Calculated properties

With ωB97M-V//ωB97X-D3(BJ), we obtain for gaseous Mo(NMe2)2 (name: bis(dimethylamido)molybdenum) a Mo 5s share of the extra electron's orbital in the relaxed anion of 65 %, a Mo 4d share of the extra electron's orbital in the relaxed anion of 26 % and a root-mean-square radius of the extra electron's orbital in the relaxed anion of 2.6 Å.
With ωB97M-V//ωB97X-D3(BJ), we obtain for gaseous MoBr (name: molybdenum monobromide) a Mo 5s share of the extra electron's orbital in the relaxed anion of 48 %, a Mo 4d share of the extra electron's orbital in the relaxed anion of 19 %, a Br 4p share of the extra electron's orbital in the relaxed anion of 12 %, a share of the extra electron's orbital in the relaxed anion that lies outside the free atoms' occupied shells of 18 % and a root-mean-square radius of the extra electron's orbital in the relaxed anion of 2.4 Å.